DFT results

1. Rb2MnBr4 (space group I4/mmm, tetragonal), point defect Ba_Rb, 1/8 substitution: AM05 (remark: doubtful: it includes the strain energy of another functional's geometry) substitutional energy -0.31 eV
2. TaTiW4Re8 (space group Amm2, orthorhombic): MACE-MPA-0 (machine-learned potential) formation enthalpy 0.02 eV atom⁻¹
3. Ni2Si3 (space group P6_3/mmc, hexagonal): HSE12s electronic density of states near the Fermi level (within about 0.4 eV) 0.224 states/eV per atom
4. ThCrS3 (space group Pnma, orthorhombic): HSE (remark: not the ground state; doubtful) calculated Eg 0.35 eV
5. Pd5Ag (space group Cmmm), (010) surface, 11.7 Å film: rev-vdW-DF2 workfunction 5.17 eV
6. ordered AlP0.25As0.25Sb0.5 (space group Amm2, orthorhombic), point defect Se_P, 1/4 substitution: HSE (remark: doubtful: it includes the strain energy of another functional's geometry) substitutional energy 0.56 eV
7. LaYPd5Ga2 (space group P4/mmm, tetragonal), neutral point defect Pd_i, 36 atoms per supercell: GGA-PBEsol electronic density of states near the Fermi level (within about 0.4 eV) 0.471 states/eV per atom
8. Mg5Au4Ge (space group P4/mmm, tetragonal), neutral point defect v_Mg (site 2 of 3), vs. pure elements, 40 atoms/cell: GGA-PBEsol energy of formation 1.77 eV
9. Ca2Pd3AuGa4 (space group P-4m2, tetragonal): GGA-PBEsol electronic density of states near the Fermi level (within about 0.4 eV) 0.510 states/eV per atom
10. Ca8PtIn2 (space group C2/m, monoclinic): HSE electronic density of states near the Fermi level (within about 0.4 eV) 0.582 states/eV per atom
11. K2PbSeTe (space group P2_1/m, monoclinic): HSE CBM effective mass 0.38 m_e
12. AuSn3Sb2 (space group I4/mmm, tetragonal): HSE electronic density of states near the Fermi level (within about 0.4 eV) 0.391 states/eV per atom
13. ordered PbCd3Se2.5Te1.5 (space group P1, triclinic), neutral point defect Se_Pb (next to 4 Se and 1 Te), vs. pure elements, 32 atoms/cell: GAM (remark: doubtful: it includes the strain energy of another functional's geometry) energy of formation 1.11 eV
14. MoRuNi (space group P2_1/m, monoclinic): GGA-PBEsol lowest zone-centre optic mode frequency (negative when imaginary) 152.2 cm^-1
15. TaIr (space group Pmma, orthorhombic), point defect Cu_Ta (site 2 of 2), 1/12 substitution: SG4 electronic density of states near the Fermi level (within about 0.4 eV) 0.709 states/eV per atom
16. WRu2Zn (space group P4/mmm, tetragonal), (1 1 0) slab, 8.6-Å-thick slab: optB88-vdW workfunction 5.12 eV